r2SCAN run on Ni3Al [No. 221], L1_2 structure, uniaxial tension along [110], all other stress components relaxed (remark: the same calculation in PBEsol missed its lab check) finished: tensile σ_ideal (first true-stress peak) = 12.1 GPa